Simulation summary

At the r²SCAN level, Se substituting for Sb in CdFRaSb (P4/nmm, no. 129) (1 in every 8 substituted) shows a lattice parameter a of 4.729 Å, a unit cell dimension c of 9.778 Å, an average distance from the impurity site to the 4 nearest atoms of 2.922 Å and a relative change in mean atomic volume of -0.628 %. According to PBEsol+DMFT, the (11-20) surface of Al2C2MnMo3 (P3m1, no. 156) (slab thickness = 4.4 Å) has a maximum PM-phase persistent d-shell moment of 2.779 Bohr magnetons and a maximum short-time (τ = 0) d-shell moment of 3.131 Bohr magnetons. At the GGA-PBEsol level, neutral Ta on the Ni site in Ni4RhTa (F-43m, no. 216) (24-atom simulation cell, with respect to the elemental phases) shows a ΔEf of 0.34 eV. At the HSE level, the (001) surface of MgScZn3 (Cmcm, no. 63) (slab thickness = 8.7 Å) (remark: doubtful: it includes the strain energy of another functional's geometry) shows a specific surface energy of 1.29 J/m2. At the GGA-PBEsol level, the (010) surface of AsFrLi2 (Pmmn, no. 59) (slab thickness = 14.1 Å) shows a calculated Eg^dir of 0.571 eV. According to MN15-L, Cd5MgSe2Te4 (P3m1, no. 156) has a calculated maximum gap around the Fermi energy of 0.872 eV and a calculated HOMO-LUMO energy gap ΔEHL of 0.872 eV. According to GGA-PBEsol, Sb substituting for W (site 3 of 3) in C2N3V2W3 (P3m1, no. 156) (1 in every 12 substituted) has a near-Fermi-level density of states (DOS, window half-width ≈ 0.4 eV) of 0.301 states/eV per atom. At the HSE level, Ir5Nb4 (I4/mmm, no. 139) shows a calculated band gap of 0.00 eV. At the r²SCAN level, HfZr3Ti4As4 (Amm2) shows a near-Fermi-level density of states (DOS, window half-width ≈ 0.4 eV) of 0.546 states/eV per atom, an arithmetic mean of the Voigt and Reuss shear moduli of 76.62 GPa, a Young's modulus E in the Hill approximation of 195.7 GPa, a mixing enthalpy with respect to I4/mmm ZrTiAs and I4/mmm HfTiAs of 0.708 meV per atom, a VRH Poisson's ratio of 0.277 and a speed of sound (longitudinal, polycrystalline) of 5.785 km/s. At the HSE06+D3 level, Br2S2Zr (C2/m, no. 12) shows a calculated Eg^dir of 2.422 eV. According to PET-OMat-S (machine-learned potential), neutral Ga on the Ni site (site 3 of 4) in Ga2Ni9Zn (P4/mmm, no. 123) (48-atom simulation cell, with respect to the elemental phases) has a ΔEf of -0.50 eV. According to r²SCAN, CuNiO2 (C2/m, no. 12) has a calculated band gap of 0.00 eV. In experiments on CuNiO2 (phase not stated), the band gap is 2.4 eV (sol-gel film, grain size 115 nm).